| formula | space group | functional | volumetric mass density [g/cm³] | decomposition energy ΔEd (compound minus competing phases) [meV atom⁻¹] | cohesive energy (E_coh) [eV/atom] |
|---|---|---|---|---|---|
| Mn2AsF | I2_12_12_1, no. 24 | r²SCAN | 5.04 | 179 | 3.73 |